TM run on Ba₄PbAt₄ (001) surface (space group C2/m), 10.6 Å film finished: theoretical band gap = 0.46 eV